Simulation summary

crystal, space group, method, result
ordered LaBeGe0.5Si0.5, "Imm2, No. 44", DFT (r2SCAN), density 5.32 g/cc; decomposition energy ΔEd (compound minus competing phases) 47 meV atom⁻¹; cohesive energy per atom 4.61 eV atom⁻¹; density of states at the Fermi energy 0.44 per eV per atom
V2Fe2C, "P4/nmm, No. 129", DFT (r2SCAN), density 6.81 g/cc; decomposition energy ΔEd (compound minus competing phases) 93 meV atom⁻¹; cohesive energy per atom 5.53 eV atom⁻¹; density of states at the Fermi energy 0.52 per eV per atom
GaTi3O6, "Pmn21, No. 31", r²SCAN+U, density 4.42 g/cc; decomposition energy ΔEd (compound minus competing phases) 35 meV atom⁻¹; density of states at the Fermi energy 0.08 per eV per atom
Cu3SF, "Pbcm, No. 57", r²SCAN+rVV10, density 6.09 g/cc; decomposition energy ΔEd (compound minus competing phases) 40 meV atom⁻¹; cohesive energy per atom 3.92 eV atom⁻¹
BaMgSn2Se6, "P212121, No. 19", r²SCAN+rVV10, density 5.17 g/cc; decomposition energy ΔEd (compound minus competing phases) 24 meV atom⁻¹; cohesive energy per atom 3.76 eV atom⁻¹
BiV3O6, "Cc, No. 9", r²SCAN+U+rVV10, density 6.75 g/cc; decomposition energy ΔEd (compound minus competing phases) 68 meV atom⁻¹
HfWRu, "I4/mmm, No. 139", DFT (r2SCAN), density 15.50 g/cc; decomposition energy ΔEd (compound minus competing phases) 185 meV atom⁻¹; cohesive energy per atom 7.27 eV atom⁻¹; density of states at the Fermi energy 0.31 per eV per atom
BaFeTe3, P42/m, DFT (r2SCAN), density 5.58 g/cc; decomposition energy ΔEd (compound minus competing phases) 102 meV atom⁻¹; cohesive energy per atom 3.51 eV atom⁻¹; density of states at the Fermi energy 0.18 per eV per atom